Formula & Symmetry & Case & Functional & Remark & Formation energy [eV] \\
\hline
CuNi3La & Imma, No. 74 & neutral vacant Ni site (Va(Ni)) (6-fold site), 30-atom cell, from the pure elements & WC & doubtful: it includes the strain energy of another functional's geometry & 1.24 \\
Co3Rh3MoTa & P-6m2, No. 187 & neutral vacant Co site (Va(Co)), 24-atom cell, from the pure elements & hybrid DFT (HSE06) & doubtful: it includes the strain energy of another functional's geometry & 1.43 \\
Ga5In2As2Sb5 & Imm2, No. 44 & neutral As-on-Sb antisite (As(Sb)) (next to 4 Ga), 28-atom cell, from the pure elements & WC & doubtful: it includes the strain energy of another functional's geometry & -0.24 \\
MoNb4S10 & R3m, No. 160 & neutral vacant S site (Va(S)) (site 1 of 10), 45-atom cell, from the pure elements & rVV10 & - & 2.42 \\
CaMgAl & C2/m & neutral Mg-on-Al antisite, 36-atom cell, from the pure elements & PET-OMAD-S (machine-learned potential) & - & 0.28 \\
Pt5SSe8Te & P3m1, No. 156 & neutral S-on-Pt antisite (S(Pt)) (site 1 of 5), 45-atom cell, from the pure elements & optB88-vdW & doubtful: it includes the strain energy of another functional's geometry & 1.56 \\
La2Ir3PtSn4 & P-4m2 & neutral La vacancy, 30-atom cell, from the pure elements & DFT (PBEsol) & - & 4.38 \\
Ba2PI & R-3m, No. 166 & neutral vacant Ba site (Va(Ba)), 28-atom cell, from the pure elements & PET-OMat-S (machine-learned potential) & - & 4.28 \\
Sn4Au3AgLa2 & P-4m2, No. 115 & neutral vacant Sn site (Va(Sn)) (site 1 of 3), 30-atom cell, from the pure elements & DFT (r2SCAN) & - & 0.68 \\
Ca4Ti4O11 & Pm & neutral Li interstitial, 38-atom cell, from the pure elements & SOGGA11 & doubtful: it includes the strain energy of another functional's geometry & 1.03 \\
sulphur (S) & P212121, No. 19 & neutral vacancy (Va(S)) (site 2 of 4), 32-atom cell, from the pure elements & rev-vdW-DF2 & - & 0.18 \\
Zr3Ta5C8 & Cm & neutral Ta vacancy (site 2 of 5), 48-atom cell, from the pure elements & PET-OMat-S (machine-learned potential) & - & 5.30 \\
W5Ta6Ti & Immm, No. 71 & neutral Ti-on-Ta antisite (Ti(Ta)) (next to 1 Ti and 7 W), 24-atom cell, from the pure elements & hybrid DFT (HSE06) & doubtful: it includes the strain energy of another functional's geometry & 0.46 \\
AlIn5As6 & Pm, No. 6 & neutral Al-on-In antisite (Al(In)) (site 4 of 5), 24-atom cell, from the pure elements & MACE-MPA-0 (machine-learned potential) & - & -0.34 \\
Al9Cu2Ir & P4/mmm, No. 123 & neutral vacant Al site (Va(Al)) (site 3 of 4), 48-atom cell, from the pure elements & MACE-MPA-0 (machine-learned potential) & - & 0.30 \\
Ga8N3P3Sb2 & Pm & neutral Ga vacancy (site 2 of 8), 32-atom cell, from the pure elements & hybrid DFT (HSE06) & doubtful: it includes the strain energy of another functional's geometry & 2.48 \\
InCu6Si & Pmm2, No. 25 & neutral vacant Cu site (Va(Cu)) (site 3 of 4), 32-atom cell, from the pure elements & DFT (r2SCAN) & - & 0.61 \\
CoPtF6 & P-31c & neutral Co interstitial, 48-atom cell, from the pure elements & r²SCAN+rVV10 & doubtful: it includes the strain energy of another functional's geometry & 0.62 \\
MnLiCs2H6 & P-3, No. 147 & neutral He interstitial defect (He(i)), 30-atom cell, from the pure elements & PET-OMat-S (machine-learned potential) & - & 7.55 \\
Ca3Au2Ga7 & C2/m & neutral H interstitial, 36-atom cell, from the pure elements & DFT (PBEsol) & - & 0.26 \\
AgS2 & Cc, No. 9 & neutral Ag-on-S antisite (Ag(S)) (site 4 of 4), 36-atom cell, S-rich & hybrid DFT (HSE06) & doubtful: it includes the strain energy of another functional's geometry & 1.83 \\
Ni5PtGeSi5 & Pm, No. 6 & neutral Pt-on-Ni antisite (Pt(Ni)) (next to 1 Ge and 5 Si), 24-atom cell, from the pure elements & DFT (PBEsol) & - & -0.14 \\
Rh4LaSr2Sb3 & P-4m2, No. 115 & neutral vacant Sr site (Va(Sr)), 30-atom cell, from the pure elements & OFR2 & doubtful: it includes the strain energy of another functional's geometry & 2.85 \\
AlAg7 & P-1, No. 2 & neutral N interstitial defect (N(i)), 24-atom cell, Ag-rich & DFT (r2SCAN) & - & 1.76 \\
Cu6PdPt & P4/mmm, No. 123 & neutral Pd-on-Cu antisite (Pd(Cu)) (next to 8 Cu, 2 Pd and 2 Pt), 32-atom cell, from the pure elements & hybrid DFT (HSE06) & doubtful: it includes the strain energy of another functional's geometry & 0.20 \\
CuRu4Ta3 & Pmmm, No. 47 & neutral vacant Cu site (Va(Cu)), 32-atom cell, from the pure elements & hybrid DFT (HSE06) & doubtful: it includes the strain energy of another functional's geometry & 1.81 \\
Fe3MnN4 & I-42m, No. 121 & neutral Fe-on-Mn antisite (Fe(Mn)), 32-atom cell, from the pure elements & DFT (PBEsol) & - & 0.31 \\
Sc4SbS2 & P21/m & neutral Sc vacancy (4-fold site), 28-atom cell, from the pure elements & DFT (r2SCAN) & - & 1.57 \\
AlFeNaH6 & P312, No. 149 & neutral F interstitial defect (F(i)), 72-atom cell, from the pure elements & DFT (r2SCAN) & - & -3.17 \\
Zn2MgSeTe2 & P3m1, No. 156 & neutral Zn-on-Te antisite (Zn(Te)) (next to 3 Mg and 1 Zn), 24-atom cell, from the pure elements & LAK & doubtful: it includes the strain energy of another functional's geometry & 3.78 \\
Al4Ga4As7Sb & Cm, No. 8 & neutral vacant Al site (Va(Al)) (site 1 of 4), 32-atom cell, from the pure elements & hybrid DFT (HSE06) & doubtful: it includes the strain energy of another functional's geometry & 4.63 \\
ZnRu6Ti5 & Immm, No. 71 & neutral Zn-on-Ru antisite (Zn(Ru)) (next to 6 Ru, 6 Ti and 2 Zn), 24-atom cell, from the pure elements & PET-OMat-S (machine-learned potential) & - & 0.69 \\